Simulation summary

tetragonal Ti4Nb4Ir(110) slab [#139], slab thickness = 13.6 Å by r2SCAN => WF 4.77 eV
orthorhombic Ti3Ru [#71] by LDA => min. optical phonon freq. at Γ (imag. as negative) 175.8 cm⁻¹
half-Heusler TiRhSb, Sc_Ti center, 1 out of 8 by HSE06 (remark: doubtful) => total magnetic moment per cell 0.250 Bohr magnetons, highest spin magnetic moment among all atomic sites 0.036 Bohr magnetons
monoclinic SrVO3(010) slab [#11], slab thickness = 7.9 Å by LDA => electron affinity (EA) 2.46 eV